Calculations on Hf2InZn2 in P4/mbm with DFT (r2SCAN) yield a states at Fermi level with spin-orbit coupling of 0.46 per eV per atom. Calculations on Ir3LiO8 in P21/c with DFT (r2SCAN) yield a states at Fermi level with spin-orbit coupling of 0.34 per eV per atom and a cohesive energy with spin-orbit coupling of 4.68 eV/atom. With DFT (r2SCAN), we obtain for CaAuZn5 in Pnma a states at Fermi level with spin-orbit coupling of 0.16 per eV per atom. Calculations on Ge2In6Ir in P-62m with DFT (r2SCAN) yield a states at Fermi level with spin-orbit coupling of 0.31 per eV per atom. Calculations on Np2Rb3S6Zr in C2/m with r²SCAN+rVV10 yield a states at Fermi level with spin-orbit coupling of 0.31 per eV per atom. With r²SCAN+rVV10, we obtain for La4Sb8Zn3 in I-42m a states at Fermi level with spin-orbit coupling of 0.21 per eV per atom. With DFT (r2SCAN), we obtain for La2NiP4Pt3 in P-4m2 a states at Fermi level with spin-orbit coupling of 0.32 per eV per atom and a cohesive energy with spin-orbit coupling of 5.23 eV/atom. With r²SCAN+rVV10, we obtain for Ca6CuSb2 in P-62m a states at Fermi level with spin-orbit coupling of 0.13 per eV per atom.